Computed values

1. SnGa2MgO6 (P-3m1), neutral Ga_Mg, 40-atom cell: DFT (r2SCAN) average outward relaxation of the first-neighbor shell around the defect -0.073 Å, maximum atomic displacement in the host lattice 0.078 Å
2. Cr4SnSe8 (R-3m), neutral Se vacancy (site 2 of 2), 26-atom cell: DFT (PBEsol) (remark: doubtful: the cells may differ in a second way, such as a distortion that only some of them made, so their differences needn't come from the stated change) average outward relaxation of the first-neighbor shell around the defect 0.106 Å, maximum atomic displacement in the host lattice 1.221 Å
3. Sn6ScLa (P4/mmm), neutral Sc_Sn (next to 4 Sc and 8 Sn), 32-atom cell: DFT (r2SCAN) average outward relaxation of the first-neighbor shell around the defect -0.010 Å, maximum atomic displacement in the host lattice 0.198 Å
4. In4ScY3 (P4/mmm), neutral V_In (8-fold site), 32-atom cell: DFT (r2SCAN) average outward relaxation of the first-neighbor shell around the defect -0.066 Å, maximum atomic displacement in the host lattice 0.102 Å
5. Ba3SiO5 (P-43m), neutral V_O (10-fold site), 36-atom cell: DFT (r2SCAN) average outward relaxation of the first-neighbor shell around the defect 0.025 Å, maximum atomic displacement in the host lattice 0.062 Å
6. TaTi2Sb (P42/mmc), neutral Sb_Ta, 32-atom cell: DFT (r2SCAN) average outward relaxation of the first-neighbor shell around the defect 0.055 Å, maximum atomic displacement in the host lattice 0.155 Å
7. TaHf2S2Se4 (P3m1), neutral V_Ta, 36-atom cell: r²SCAN+D3(BJ) average outward relaxation of the first-neighbor shell around the defect 0.022 Å, maximum atomic displacement in the host lattice 0.130 Å
8. Rh5IrMo2 (Amm2), neutral Mo_Rh (site 2 of 3), 32-atom cell: DFT (r2SCAN) average outward relaxation of the first-neighbor shell around the defect -0.001 Å, maximum atomic displacement in the host lattice 0.020 Å
9. RhAg2In (P4/mmm), neutral Rh vacancy, 32-atom cell: DFT (r2SCAN) average outward relaxation of the first-neighbor shell around the defect 0.002 Å, maximum atomic displacement in the host lattice 0.072 Å
10. In6N2P3Sb (Pm), neutral V_N (site 1 of 2), 24-atom cell: DFT (r2SCAN) average outward relaxation of the first-neighbor shell around the defect -0.007 Å, maximum atomic displacement in the host lattice 0.770 Å
11. Zn8AgMg3 (P3m1), neutral V_Mg (next to 3 Ag, 1 Mg and 12 Zn), 36-atom cell: DFT (r2SCAN) average outward relaxation of the first-neighbor shell around the defect -0.027 Å, maximum atomic displacement in the host lattice 0.111 Å
12. ZrVO4 (C2/m), neutral O vacancy (site 1 of 4), 36-atom cell: hybrid DFT (HSE06) average outward relaxation of the first-neighbor shell around the defect 0.217 Å, maximum atomic displacement in the host lattice 0.371 Å
13. CuMnLi14O9 (P3), neutral V_Li (site 3 of 6), 25-atom cell: DFT (PBEsol) (remark: doubtful: the result may have an error that comes from the set-up or the analysis) average outward relaxation of the first-neighbor shell around the defect 0.177 Å
14. Cu2Ba3Si4 (C2/m), neutral Si_Cu, 27-atom cell: DFT (r2SCAN) average outward relaxation of the first-neighbor shell around the defect 0.015 Å, maximum atomic displacement in the host lattice 0.062 Å
15. Cu2Au7 (P-62m), neutral V_Cu, 27-atom cell: DFT (r2SCAN) average outward relaxation of the first-neighbor shell around the defect 0.004 Å, maximum atomic displacement in the host lattice 0.142 Å
16. Ti3Zr4N7 (P-1), neutral V_Ti (site 2 of 2), 28-atom cell: DFT (r2SCAN) average outward relaxation of the first-neighbor shell around the defect 0.121 Å, maximum atomic displacement in the host lattice 0.158 Å
17. TiHf2CN2 (P-3m1), neutral N_C, 24-atom cell: DFT (r2SCAN) average outward relaxation of the first-neighbor shell around the defect 0.014 Å, maximum atomic displacement in the host lattice 0.017 Å
18. AlCu2Sc3 (P4/mmm), neutral V_Sc (8-fold site), 24-atom cell: DFT (r2SCAN) average outward relaxation of the first-neighbor shell around the defect 0.047 Å, maximum atomic displacement in the host lattice 0.885 Å
19. MnCa2SbO6 (C2/m), neutral V_O (3-fold site), 40-atom cell: hybrid DFT (HSE06) (remark: not the ground state) average outward relaxation of the first-neighbor shell around the defect 0.012 Å, maximum atomic displacement in the host lattice 0.179 Å
20. Sn4AgPt3La2 (P-4m2), neutral V_Sn (site 1 of 3), 30-atom cell: DFT (r2SCAN) average outward relaxation of the first-neighbor shell around the defect 0.027 Å, maximum atomic displacement in the host lattice 0.114 Å
21. TaTi6SiC4 (P-6m2), neutral V_Ta, 48-atom cell: DFT (r2SCAN) average outward relaxation of the first-neighbor shell around the defect -0.012 Å, maximum atomic displacement in the host lattice 0.105 Å
22. In5AlN5As (P3m1), neutral Al-on-In antisite (site 1 of 5), 36-atom cell: DFT (r2SCAN) average outward relaxation of the first-neighbor shell around the defect -0.222 Å, maximum atomic displacement in the host lattice 0.231 Å
23. NiPt9Si5 (I-4m2), neutral V_Pt (site 1 of 5), 30-atom cell: DFT (PBEsol) average outward relaxation of the first-neighbor shell around the defect -0.032 Å, maximum atomic displacement in the host lattice 0.064 Å
24. AlBN2 (P-4m2), neutral V_Al, 32-atom cell: DFT (r2SCAN) average outward relaxation of the first-neighbor shell around the defect 0.181 Å, maximum atomic displacement in the host lattice 0.206 Å